CrB-type NiB, +1.5% uniaxial strain along [001], other dimensions held | WC | DOS within ~0.2 eV of EF: 0.289 states/eV per atom | average Fermi velocity: 4.762 10⁵ m/s
HfSn2S6, sheet | DFT (LDA) | formation energy from the elements: -0.85 eV/atom
LaRu2Cd2B (space group P4/mmm, no. 123) | optB88-vdW | DOS within ~0.2 eV of EF: 0.714 states/eV per atom
Ga2In3AlN6 (space group Amm2, no. 38) | PET-MAD-S 1.6 (machine-learned potential) | V/N: 10.9 A^3/atom
NaCa2LaTi4O12 (space group P-42m, no. 111) | DFT-r2SCAN | theoretical energy gap: 2.26 eV
Cd4S2SeTe (space group P4mm) | rev-vdW-DF2 | ρ_calc: 6.164 g/cc | avg. NN distance rNN: 2.653 angstrom | lattice parameter a: 3.878 angstrom | unit-cell parameter c: 12.90 angstrom | average first-shell bond length around the Cd site: 2.713 angstrom
Cd2ZnSeTe2 (space group P3m1) | DFT-PBEsol | Hill shear modulus: 16.33 GPa | VRH Young's modulus: 43.84 GPa | single-crystal elastic constant C11: 69.79 GPa | single-crystal elastic constant C12: 34.04 GPa | single-crystal elastic constant C13: 31.92 GPa | single-crystal elastic constant C33: 82.49 GPa
In5Al3N8 (space group P3m1, no. 156), +1.6% biaxial strain in the (0001) plane, other dimensions held | DFT-PBE | direction-averaged hole mass mh (harmonic mean): 0.247 m₀ | E_strained − E_unstrained: 6.538 meV per atom | direction-averaged in-plane stress σip (positive for tension): 4.910 GPa
SiGe (space group I-4m2, no. 119) | DFT-PBE (remark: doubtful: it includes the strain energy of another functional's geometry) | formation energy from the elements: 0.33 eV/atom
Zn4Te3S (space group P-43m, no. 215), -0.8% biaxial strain in the (001) plane | DFT-PBEsol | lowest optical-branch frequency at the BZ center (negative for an imaginary mode): 51.21 cm^-1
AgNiAl2 (space group P-6m2, no. 187) | PET-OMat-S (machine-learned potential) | bulk modulus B0: 96 GPa
TaWMo2Se8, sheet | GFN1-xTB (tight binding) | theoretical energy gap: 0.00 eV